{"compound": "Ag5InF8", "space_group": "I-4", "system": "neutral F interstitial, 28-atom cell", "method": "optB88-vdW", "remark": "doubtful", "total spin moment per cell [Bohr magnetons]": 0.000, "largest local magnetic moment (spin contribution) [Bohr magnetons]": 0.001}
{"compound": "CaPdO3", "space_group": "P6322", "system": "point defect V_{Pd}^0, 30-site supercell", "method": "mBJ", "total spin moment per cell [Bohr magnetons]": 4, "largest local magnetic moment (spin contribution) [Bohr magnetons]": 0.615}
{"compound": "Hg3Zn3S4Se2", "space_group": "Pmm2", "system": "Sb substituting for S (site 1 of 4), 1 in 8", "method": "optB88-vdW", "remark": "doubtful", "total spin moment per cell [Bohr magnetons]": 0.485, "largest local magnetic moment (spin contribution) [Bohr magnetons]": 0.196}
{"compound": "SrSi2-type BaSi2", "system": "point defect Nb_{Si}, 1/16 substitution", "method": "DFT-r2SCAN", "total spin moment per cell [Bohr magnetons]": 2.999, "largest local magnetic moment (spin contribution) [Bohr magnetons]": 1.645}
{"compound": "Lu2Te3", "space_group": "R-3", "system": "point defect Zr_{Lu} (site 2 of 3), 1/12 substitution", "method": "r2SCAN+D3(BJ)-ATM", "total spin moment per cell [Bohr magnetons]": 1, "largest local magnetic moment (spin contribution) [Bohr magnetons]": 0.531}
{"compound": "chalcopyrite CdGeP2", "space_group": "I-42d", "system": "vanadium incorporated on the Ge sublattice, 1/8 substitution", "method": "r2SCAN+D3(BJ)-ATM", "total spin moment per cell [Bohr magnetons]": 1, "largest local magnetic moment (spin contribution) [Bohr magnetons]": 1.048}
{"compound": "FrNa2SbS4", "space_group": "I-42m", "system": "point defect V_{Na}^0, 32-site supercell", "method": "N12", "total spin moment per cell [Bohr magnetons]": 0.988, "largest local magnetic moment (spin contribution) [Bohr magnetons]": 0.069}
{"compound": "ordered Sc0.875Al0.125N", "space_group": "Pmmm", "system": "point defect V_{Sc}^0 (site 2 of 4), 32-site supercell", "method": "DFT-r2SCAN", "remark": "doubtful: the moment doesn't fit the electron count, so bands are partly filled on this k-mesh", "total spin moment per cell [Bohr magnetons]": 1.855, "largest local magnetic moment (spin contribution) [Bohr magnetons]": 0.306}
{"compound": "Fe2P2O7", "space_group": "C2/m", "system": "point defect Ag_{Fe}, 1/6 substitution", "method": "DFT-r2SCAN", "total spin moment per cell [Bohr magnetons]": 21, "largest local magnetic moment (spin contribution) [Bohr magnetons]": 3.839}
{"compound": "Ra2ZnTeO6", "space_group": "Fm-3m", "system": "neutral Ra vacancy, 30-atom cell", "method": "DFT-r2SCAN", "total spin moment per cell [Bohr magnetons]": 1.998, "largest local magnetic moment (spin contribution) [Bohr magnetons]": 0.183}
{"compound": "CuBS2", "space_group": "I-42d", "system": "Ge substituting for Cu, 1 in 8", "method": "DD-RSH-CAM", "remark": "doubtful", "total spin moment per cell [Bohr magnetons]": 0.500, "largest local magnetic moment (spin contribution) [Bohr magnetons]": 0.109}
{"compound": "3R-CuInO2", "system": "point defect Mo_{In}, 1/7 substitution", "method": "DFT-PBEsol", "total spin moment per cell [Bohr magnetons]": 2.927, "largest local magnetic moment (spin contribution) [Bohr magnetons]": 2.254}
{"compound": "ordered MoS1.25Se0.5Te0.25", "system": "point defect Cl_{Se} (site 2 of 2) in a sheet, 1/8 substitution", "method": "DFT-r2SCAN", "total spin moment per cell [Bohr magnetons]": 1, "largest local magnetic moment (spin contribution) [Bohr magnetons]": 0.647}
{"compound": "LiCaAlN2", "space_group": "P21/c", "system": "point defect In_{Ca}, 1/8 substitution", "method": "r2SCAN+D3(BJ)-ATM", "total spin moment per cell [Bohr magnetons]": 1, "largest local magnetic moment (spin contribution) [Bohr magnetons]": 0.154}
{"compound": "Ba2TbSbO6", "space_group": "Fm-3m", "system": "In substituting for Tb, 1 in 4", "method": "DFT-r2SCAN", "total spin moment per cell [Bohr magnetons]": 18, "largest local magnetic moment (spin contribution) [Bohr magnetons]": 5.857}
{"compound": "L12 MnNi3", "space_group": "Pm-3m", "system": "Sc substituting for Ni, 1 in 24", "method": "BEEF-vdW", "remark": "doubtful", "total spin moment per cell [Bohr magnetons]": 37.13}
{"compound": "Mo3VSeTe7", "space_group": "P3m1", "system": "point defect Bi_{Te} (site 6 of 7), 1/21 substitution", "method": "DFT-r2SCAN", "total spin moment per cell [Bohr magnetons]": 4, "largest local magnetic moment (spin contribution) [Bohr magnetons]": 1.531}
{"compound": "ZnTa2O6", "space_group": "P42/mnm", "system": "Cr substituting for Zn, 1 in 4", "method": "r2SCAN+rVV10", "total spin moment per cell [Bohr magnetons]": 3.927, "largest local magnetic moment (spin contribution) [Bohr magnetons]": 2.937}
{"compound": "Rb2CaMgBi2", "space_group": "P-4m2", "system": "point defect Rb_{Ca}^0, 24-site supercell", "method": "DFT-r2SCAN", "total spin moment per cell [Bohr magnetons]": 1, "largest local magnetic moment (spin contribution) [Bohr magnetons]": 0.145}
{"compound": "SrCoAsO6", "space_group": "P312", "system": "neutral F interstitial, 27-atom cell", "method": "r2SCAN+rVV10", "total spin moment per cell [Bohr magnetons]": 3, "largest local magnetic moment (spin contribution) [Bohr magnetons]": 1.207}
{"compound": "Ag3NbSe2Te2", "space_group": "Cmm2", "system": "neutral Nb interstitial, 32-atom cell", "method": "r2SCAN+D3(BJ)", "total spin moment per cell [Bohr magnetons]": 1, "largest local magnetic moment (spin contribution) [Bohr magnetons]": 0.572}
{"compound": "tetragonal Mg2TiO4", "system": "point defect Sc_{Ti}, 1/4 substitution", "method": "DFT-PBEsol", "total spin moment per cell [Bohr magnetons]": 0.972, "largest local magnetic moment (spin contribution) [Bohr magnetons]": 0.151}
{"compound": "AlSb", "space_group": "F-43m", "system": "Hf substituting for Al, 1 in 27", "method": "DFT-PBEsol", "total spin moment per cell [Bohr magnetons]": 1, "largest local magnetic moment (spin contribution) [Bohr magnetons]": 0.396}
{"compound": "SrCaPt", "space_group": "F-43m", "system": "neutral Pt vacancy, 48-atom cell", "method": "SCAN+rVV10", "remark": "doubtful: the moment doesn't fit the electron count, so bands are partly filled on this k-mesh", "total spin moment per cell [Bohr magnetons]": 1.246, "largest local magnetic moment (spin contribution) [Bohr magnetons]": 0.017}
{"compound": "ordered AlTa0.5Nb0.5O4", "space_group": "C2", "system": "point defect Ta_{Al}^0 (site 1 of 2), 24-site supercell", "method": "DFT (LDA)", "remark": "doubtful: the moment doesn't fit the electron count, so bands are partly filled on this k-mesh", "total spin moment per cell [Bohr magnetons]": 0.642, "largest local magnetic moment (spin contribution) [Bohr magnetons]": 0.487}
{"compound": "GaAl6BN8", "space_group": "F-43m", "system": "point defect V_{Al}^0, 32-site supercell", "method": "mBJ", "total spin moment per cell [Bohr magnetons]": 3, "largest local magnetic moment (spin contribution) [Bohr magnetons]": 0.588}
{"compound": "WMo2S3Se3", "space_group": "P3m1", "system": "point defect V_{Mo}^0 (next to 3 S and 3 Se), 36-site supercell", "method": "r2SCAN+D3(BJ)", "remark": "doubtful: the moment doesn't fit the electron count, so bands are partly filled on this k-mesh", "total spin moment per cell [Bohr magnetons]": 1.875, "largest local magnetic moment (spin contribution) [Bohr magnetons]": 0.248}
{"compound": "AgGeAsO5", "space_group": "C2/c", "system": "point defect V_{Ge}^0, 32-site supercell", "method": "r2SCAN+D3(BJ)-ATM", "total spin moment per cell [Bohr magnetons]": 0.000, "largest local magnetic moment (spin contribution) [Bohr magnetons]": 0.424}
{"compound": "Ra2ZrSnO6", "space_group": "Fm-3m", "system": "point defect K_{Ra}, 1/8 substitution", "method": "DFT-r2SCAN", "remark": "doubtful", "total spin moment per cell [Bohr magnetons]": 1}
{"compound": "HfCoP", "space_group": "Pnma", "system": "point defect Hf_{Co}^0, 24-site supercell", "method": "r2SCAN+rVV10", "remark": "doubtful: the moment doesn't fit the electron count, so bands are partly filled on this k-mesh", "total spin moment per cell [Bohr magnetons]": 1.412, "largest local magnetic moment (spin contribution) [Bohr magnetons]": 0.696}
{"compound": "K2NiBr5", "space_group": "I4mm", "system": "neutral Ni vacancy, 32-atom cell", "method": "DFT-PBEsol", "total spin moment per cell [Bohr magnetons]": 2, "largest local magnetic moment (spin contribution) [Bohr magnetons]": 0.534}
{"compound": "Cs2LaLuS4", "space_group": "P-3m1", "system": "Sr substituting for La, 1 in 4", "method": "DFT-r2SCAN", "remark": "doubtful: the moment doesn't fit the electron count, so bands are partly filled on this k-mesh", "total spin moment per cell [Bohr magnetons]": 0.545, "largest local magnetic moment (spin contribution) [Bohr magnetons]": 0.038}